crystal & symmetry & theory & result \\
\hline
double perovskite Ba2InO6Sb & - & r2SCAN & first-neighbor distance r(Sb–O) 1.99 Å; first-neighbor distance r(In–O) 2.16 Å; first-neighbor distance r(Ba–O) 2.93 Å \\
potassium oxopentachloromolybdate(V) & Pnma, No. 62 & r2SCAN+U+rVV10 & first-neighbor distance r(Mo–O) 1.66 Å; first-neighbor distance r(Mo–Cl) 2.41 Å; first-neighbor distance r(K–Cl) 3.18 Å \\
Bi4Zr & I-42m, No. 121 & r2SCAN+rVV10 & real part of the dielectric constant at a wavelength of 633 nm -2.8; imaginary dielectric function ε_2(633 nm) 27 \\
Au5CaSc4 & P4/mmm, No. 123 & r2SCAN & E_f -0.85 eV/atom \\